Computed values

Formula & Functional & Remark & log₁₀ of the forward rate constant kf (s⁻¹) at 200 °C & log₁₀ of the forward rate constant kf (s⁻¹) at 300 °C & log₁₀ of the forward rate constant kf (s⁻¹) at 400 °C & lg(k_rev/s⁻¹) at 300 °C, site-normalised, unit coverages \\
\hline
the reaction CH2C(O)CHCC* → CCCHCO* + CH2* on Ru(10-11) & harmonic transition-state theory on RPBE//rev-vdW-DF2 & - & 3.2 & 4.9 & 6.2 & 4.2 \\
AlO* → Al* + O* on Mo(111) & harmonic transition-state theory on rev-vdW-DF2 & this method missed its lab check on barriers; the barrier may be too low, as DFT didn't follow the whole path & 5.3 & 6.6 & 7.6 & 6.9 \\